Crystal, Symmetry, Case, Method, Remark, Result
gaseous InF3(NHMe2), -, name: (dimethylamine)trifluoroindium, binary-encounter-Bethe (BEB) theory on G0W0 levels//ωB97X-D3(BJ), not checked against measurements, total electron-impact ionization cross section at 200 eV 13.5 Å²; total electron-impact ionization cross section at 500 eV 8.65 Å²; total electron-impact ionization cross section at 1000 eV 5.44 Å²
Ge–H oxidation reaction of Ge(GeH3)3-H (a model cluster for germanium) with the ClO⁻ ion in aqueous solution, -, "microsolvated by 3 additional waters, 1 mol/L etchant, concerted oxidation", PBE0-D3(BJ)/SMD//B3LYP-D4, this method missed its lab check, "Gibbs energy of the reactant complex relative to the separated reactants (25 °C) 29.2 kJ/mol; Gibbs energy of the transition state relative to the separated reactants (Ge-O forms, H-O forms, Ge-H breaks and O-Cl breaks, 25 °C) 84.4 kJ/mol; Gibbs energy of the product complex relative to the separated reactants (25 °C) -308.2 kJ/mol"
"orthorhombic antipolar ZrO2 (space group No. 61, Pbca) containing titanium on 12.5% of its cation sites", -, "Zr28Ti4O64 SQS supercell, one configuration, matched to the polar phase's (111) plane at +2% biaxial strain, own lowest-energy orientation", DFT (LDA), not checked against measurements; the polar phase is strongly distorted, energy relative to the polar Pca21 film 4.9 meV per formula unit
perovskite SrZrO3 with 1 Nb for Zr and 1 N for O in 8 formula units, -, "lowest arrangement found, stress-free, space group P1", r2SCAN+rVV10, not checked against measurements, effective coordination number of Zr 6; largest displacement of Zr from its ideal site 0.06 Å; mean bond length of Nb 2.006 Å; shortest bond of Nb 1.847 Å; effective coordination number of Nb 5.4; largest displacement of Nb from its ideal site 0.16 Å
"ZrO2 + 12.5 at.% Ga (cation basis), orthorhombic Pbca, antipolar, with 3.12% of O sites empty to balance the dopant charge", -, "Zr28Ga4O62 SQS supercell, one configuration, matched to the polar phase's (111) plane at -2% biaxial strain, own lowest-energy orientation", DFT (LDA), not checked against measurements, shortest edge of the pseudocubic cell 4.954 Å; middle edge of the pseudocubic cell 5.002 Å; longest edge of the pseudocubic cell 5.142 Å
SrVO3/t-PbZr0.5Ti0.5O3 (P4mm)/SrVO3 (001) junction with SrO-terminated electrodes at zero bias (short circuit), -, "film thickness 17 cation planes ending in (Zr,Ti)O2, alloy treated as ordered, cubic perovskite SrVO3 matched to the film, single-domain model with abrupt interfaces", LDA on r2SCAN+rVV10 geometries, "the same calculation in r2SCAN+rVV10 missed its lab check; sensitive to spin; carriers spilled into the film in r2SCAN+rVV10, so barriers and fields reflect a pinned band edge, not the interface; includes any change in the interface's bonding", change in the electron barrier on polarization switching (pointing away from the electrode minus toward it) 1.65 eV
amorphous In-Ga oxide (In:Ga = 1:2), -, "O atom (bonded to 3 Ga; 2.11 Å from the defect) at an O vacancy holding one H (charge +1; as H on metal; the missing O was bonded to 1 In and 2 Ga; nearest metals Ga at 1.8 Å, Ga at 1.9 Å, In at 2.1 Å, Ga at 3.0 Å and Ga at 3.3 Å)", DFT (r2SCAN), such values missed their lab check; a learned potential made the glass, quadrupole coupling C_Q of ¹⁷O 4.76 MHz; field-gradient asymmetry η 0.44
"unsaturated bond on a Si atom bonded to three N atoms, close to the interface of Si3N4 on the polar faces of Al0.25Ga0.75N", -, "5.1 Å into the amorphous Si3N4 from interface 2, the N face, (000-1), of Al0.25Ga0.75N against Si3N4, total charge 0, reaction: Si-H → bare Si + H on a nearby anion", r2SCAN + harmonic transition-state theory, one path at one site in one model; only H's modes are counted; no tunnelling; not checked against measurements, "kinetic isotope effect on the forward rate, hydrogen over deuterium (at 125 °C) 2.0; kinetic isotope effect on the forward rate, hydrogen over deuterium (at 400 °C) 1.7; kinetic isotope effect on the reverse rate, hydrogen over deuterium (at 125 °C) 3.9; kinetic isotope effect on the reverse rate, hydrogen over deuterium (at 400 °C) 2.4"
niobium-doped In2O3 (Ia-3) containing 4.8×10²⁰ cm⁻³ of substitutional Nb_In (1.56% of that sublattice), -, "uncharged dopants in a regular array, each next to 6 oxygen atoms, r2SCAN lattice as before doping, point symmetry 2 at the dopant, SOC ignored", TASK on r2SCAN geometries, the same calculation in HSE06 missed its lab check, calculated change in the band gap on doping (between the host-like band edges) 0.001 eV
anatase TiO2, "I41/amd, tetragonal", "Mg_Ti–F_O center, charge 0, spin 1/2, about C2v symmetry, nucleus: O with 3 Ti at 1.92 to 2.00 Å, 2.7 Å from the atom with the most spin, mean of 4 alike", hybrid DFT (HSE06), this charge is never the stable one, net p spin on the atom (in its PAW sphere) 0.032 electrons
one bromine atom introduced into the amorphous Ta2N structure, -, "in one cell, at the highest saddle of the easiest endless path, with nearby atoms Ta 2.53, Ta 2.59, Ta 2.61, Ta 2.64, Ta 2.72, Ta 2.78, Ta 2.84 Å away, without zero-point energy", DFT (r2SCAN), "not checked against measurements; a cell of the glass isn't fully settled; the settled glass's own saddles weren't calculated, which makes the barrier unsure; for H in metallic glasses such barriers are mostly above the measured ones; a learned potential made the glass", "activation energy of permeation (per atom, from Br2 gas) 3.82 eV"
amorphous indium gallium oxide with an atomic In:Ga ratio of 1:1, -, "O atom (bonded to 5 In; 3.00 Å from the defect) at an O vacancy (charge +2; the missing O was bonded to 4 In; nearest metals In at 2.1 Å, In at 2.2 Å, In at 2.2 Å, In at 2.2 Å and Ga at 3.4 Å)", DFT (r2SCAN), "not checked against measurements; a learned potential made the glass; without the cell's charged background, about 0.2 eV higher per unit of positive charge; with the core hole its sign may differ", initial-state O 1s binding-energy shift (relative to its element's mean in the defect-free film) 0.26 eV; initial-state O 1s binding-energy shift (relative to the same atom without the defect) 0.06 eV
low-cristobalite SiO2(101) (single-silanol coverage: 4.9 nm⁻²), -, "band of the Si-O stretch of OH bonded to Hf and Si (one mode per cell) at the reacting site before the step O-HfI3* + H → O-HfI2* + HI (earlier: HfI4 binds at O-H and loses I as HI), simulation cell of 1.6 nm²", r2SCAN+rVV10, "such values missed their lab check in r2SCAN+rVV10; less sure, as it couples to atoms that were held", harmonic wavenumber 817 cm-1; harmonic wavenumber with D in place of H 803 cm-1
"substrate-free Hf0.5Zr0.5O2 film 6 cation layers thick, cut parallel to the (001) plane of the monoclinic P21/c crystal", -, "Hf and Zr in alternate planes, 2×1 cell, bare, doped with 1 Si for Hf per 53 Å² cell, dopants in the second cation layer at the face with the lower vacuum level before doping", one-shot HSE06 on r2SCAN+rVV10 orbitals and geometries, not checked against measurements, solution energy (taking up α-cristobalite and giving off monoclinic HfO2) 1.454 eV per Si
SiO2/Si(001) stack (structure 3), -, "O vacancy (charge 0; 5.6 Å into the amorphous SiO2 from the interface; nearest its centre are Si at 1.3 Å, Si at 1.3 Å and O at 2.3 Å) in a stack", PBEsol on HSE06 geometries, atoms' shifts narrowly missed their lab check; one small model of the interface, initial-state Si 2p binding-energy shift caused by the defect (one atom 4.1 Å from the defect's centre) 0.07 eV
MgF2(110), -, "reaction Mg(NH2)* + F* → Mg vacancy + MgF(NH2)(g) at a top Mg atom (originally bonded to 5 F), 1.58 nm² cell", rev-vdW-DF2//r2SCAN+rVV10, not checked against measurements; a state may be metastable, desorption energy of the etch product 4.97 eV
amorphous ZrO2, -, "reaction Zr-O + H2S → Zr-SH + H-O of one molecule with one Zr-O bond, at one 2.04 Å bond picked as typical, with the attacked Zr bonded to 6 O, and the leaving O to 3 Zr at angles of 106° and 142° to the bond", r2SCAN+rVV10, not checked against measurements; a learned potential made the glass; other bonds change too; the search is unsure in glasses with a metal, energy of the molecule beside the bond before it reacts (relative to the free gas and the empty glass) 2.16 eV
"Si(100)-(2×1), with one H on each dimer atom", -, "C atom (in C6H14O3V; bonded to 3 H and C; one of 4 alike) of the adsorbed product of the step Si-H* + VO(OiPr)3 → Si-VO(OiPr)2* + iPrOH, coverage 0.85 per nm²", r2SCAN on r2SCAN+rVV10 geometries, the product may have lower forms, "Bader charge of C (ground state) 0.12 e; Bader charge of C (with the core hole, counting its charge) -1.11 e; adsorbate's gain of Bader electrons with the core hole (which overstates the charge transfer) 0.22; range of the initial-state C 1s shifts over the like atoms (highest less lowest) 0.05 eV"
"amorphous multicomponent oxide with In, Ga and Zn cations in a mole ratio of 1:1:2", -, "O atom (bonded to 1 Ga and 3 Zn; 2.78 Å from the defect) at interstitial H (charge -1; as H on metal; nearest metals Zn at 1.8 Å, Zn at 1.8 Å, Zn at 2.5 Å, Zn at 2.7 Å and In at 3.0 Å)", LAK on r2SCAN geometries, such values missed their lab check; a learned potential made the glass; usually not the lowest form at this charge, quadrupole coupling C_Q of ¹⁷O -2.58 MHz
stibnite Sb2S3, "Pnma, orthorhombic", "Sc_Sb defect, Wyckoff position 4c, coordinated by 5 S at an average distance of 2.70 Å", r2SCAN+rVV10, -, Bader charge of the Sc atom (defect charge +2) 1.86 e; Bader charge of the Sc atom (defect charge 0) 1.85 e; Bader charge of the Sc atom (defect charge -2) 1.85 e
3C-SiC, -, "Cu_C defect, +2 charge state with 1 unpaired e⁻", DFT-PBEsol, "rough, as its electronic state depends on the k-points", distance from Cu to Si (the 3 nearest Si) 2.20 Å; distance from Cu to Si (the 4th nearest Si) 2.22 Å
"hydroxyl-covered MgO(111) with a starting bridging OH coverage of 13.1 nm⁻², after ligand exchange of 9.8 OH per nm² for Br", -, "reaction OH(surface) + 1/2 Br2(g) → Br(surface) + 1/2 O2(g) + 1/2 H2(g), cell area 0.92 nm²", rev-vdW-DF2//r2SCAN+rVV10, "not checked against measurements; a rebuilt layer, which a real surface needn't reach", mean reaction energy (from zero up to this coverage) 2.31 eV
the reaction HCOOH* → HCOO* + H* on Mo(321) precovered with 9.0 CO per nm², -, 1.11 nm² cell, optB88-vdW//rev-vdW-DF2, the same calculation in rev-vdW-DF2 missed its lab check on clean surfaces' barriers; the layer has a lower arrangement that the search missed; the search may have missed a lower arrangement of the layer; any barrier to entering the layer is left out, energy of the transition state relative to the gas-phase reactant -0.38 eV
"freestanding (010)-oriented ZrO2 thin film 6 cation layers thick, cut from the ferroelectric orthorhombic Pca2_1 phase", -, "P ∥ c, bare 2×1 slab cell, 2 La-for-Zr substitution(s) and 1 O vacancy per 54 Å², dopants mid-film", r2SCAN+rVV10, not checked against measurements; the doped film is only metastable, solution energy (taking up hexagonal La2O3 and giving off monoclinic ZrO2) 0.007 eV per La; magnitude of the change on doping in the vacuum-level step 0.64 eV
gaseous Sn(dmamp), -, name: (1-dimethylamino-2-methyl-2-propoxo)tin, binary-encounter-Bethe (BEB) theory on G0W0 levels//ωB97X-D3(BJ), not checked against measurements, total electron-impact ionization cross section at 8 eV 1.04 Å²; total electron-impact ionization cross section at 10 eV 1.97 Å²; total electron-impact ionization cross section at 12 eV 3.24 Å²; total electron-impact ionization cross section at 15 eV 5.84 Å²; total electron-impact ionization cross section at 20 eV 11.4 Å²; total electron-impact ionization cross section at 30 eV 19.3 Å²
first intermediate in the aqueous oxidation of the Si-Si bond of SiF3-SiH2F (a cluster model of silicon) by H2O2, -, "3 further explicit waters, etchant at 1 mol/L, multistep oxidation; at this point: with the bond whole", ωB97M-V/SMD//B3LYP-D4, -, Si-Si Wiberg bond order (bond to the leaving group) 0.89; intrinsic atomic orbital charge on the central Si 1.64 e; intrinsic atomic orbital charge on the leaving Si 0.87 e
cleavage of AlH(CH3)2* into Al(CH3)2* and H* on NiAl(110) with Al/Ni termination and 2.4 preadsorbed Cp per nm², -, A = 1.64 nm², optB88-vdW//rev-vdW-DF2, "the same calculation in rev-vdW-DF2 missed its lab check on clean surfaces' barriers; the layer rearranges into a higher form than its reference, and a lower one may exist; the search may have missed a lower arrangement of the layer; the clean surface's cell may differ in width", "energy of the transition state less that on the clean surface, both relative to the gas 0.09 eV"
gaseous Ta(NH2), -, name: amidotantalum, binary-encounter-Bethe (BEB) theory on G0W0 levels//ωB97X-D3(BJ), not checked against measurements, peak total electron-impact ionization cross section 10.5 Å²; electron energy at the peak of the ionization cross section 54 eV
the reaction Ni(tmeda)Cl2(g) + 4/21 O3(g) → Ni(s) + 6/7 tmeda(g) + 2/7 HCN(g) + 4/7 CO(g) + 2 HCl(g), -, tmeda: tetramethylethylenediamine, ωB97M(2) with measured sublimation enthalpies, the same calculation in ωB97M-V missed its lab check, reaction enthalpy at 298 K 0.92 eV
hexagonal TaN, "P-6m2, hexagonal", "Sc in solid solution, chemical potentials bounded by the elemental phases or spontaneous vacancy formation, competing compounds not considered", optB86b-vdW on r2SCAN geometries, the same calculation in r2SCAN missed its lab check, "equilibrium activation energy of diffusion by Ta vacancies, from its most stable site (Ta-rich) 6.93 eV; equilibrium activation energy of diffusion by Ta vacancies, from its most stable site (N-rich) 4.27 eV"
cubic W, "Im-3m, cubic", "Ga substituting for W at a ⟨100⟩ edge dislocation, Burgers vector b = ⟨100⟩, ξ = ⟨011⟩, glide on (011), linear defect density of 1 per 8.9 Å", r2SCAN on PBEsol geometries, this method missed its lab check, binding energy to the dislocation (positive if they attract) 1.81 eV
bare GaN(10-10), -, "ordered monolayer of the carboxylic acid C11H5F17O2 (R-COOH → RCOO* + H*, R = 1H,1H,2H,2H-perfluorodecyl, H* on a surface anion), 2.43 molecules per nm², 2 per cell", r2SCAN+rVV10 on rev-vdW-DF2 geometries, not checked against measurements, "reaction energy per molecule (from the uncoated surface and the gas, negative if favourable) -4.57 eV"